Calculated properties

RPBE predicts that C diffusion along the Σ5 (210)[001] symmetric tilt grain boundary in bcc Nb (remark: the same calculation in r2SCAN missed its lab check) has a migration barrier of the interstitial C (along [001]) of 1.38 eV and a migration barrier of the interstitial C (along [1-20]) of 1.93 eV.